With vdW-DF, we obtain for Pb6HgTe7 in I4/mmm a calculated band gap of 0.21 eV.